DFT results

| Compound | Space group | Method | Remark | Result |
|---|---|---|---|---|
| silicon diselenide | No. 72 | rev-vdW-DF2 | doubtful: it relaxed to a cell whose proportions differ from the given one's by over 8% | directional harmonic mean hole mass ⟨1/mh*⟩⁻¹ 1.216 mₑ |
| ordered In₀.₅Ga₀.₅P | No. 156 | DFT (LDA) | - | lowest optical-branch frequency at the BZ center (negative for an imaginary mode) 60.67 cm-1 |
| CH₂N₄ | No. 1 | DFT (LDA) | doubtful | directional harmonic mean hole mass ⟨1/mh*⟩⁻¹ 3.108 mₑ |
| Ti₆MgS₂ | No. 189 | PET-OMat-S (machine-learned potential) | - | lowest optical-branch frequency at the BZ center (negative for an imaginary mode) 74.96 cm-1 |